r2SCAN gives a stack of monoclinic HfO2(001) between TaN(001) electrodes (IF2) (remark: one small model of the interface) a N-Hf bonds per unit interface area, from electrode N to oxide Hf of 3.0 per nm², a mean interfacial bond length d(N-Hf), electrode to oxide of 2.17 angstrom, a Ta-Hf bonds per unit interface area, from electrode Ta to oxide Hf of 0.8 per nm², a mean interfacial bond length d(Ta-Hf), electrode to oxide of 3.16 angstrom, a Ta-O bonds per unit interface area, from electrode Ta to oxide O of 9.1 per nm² and a mean interfacial bond length d(Ta-O), electrode to oxide of 2.17 angstrom.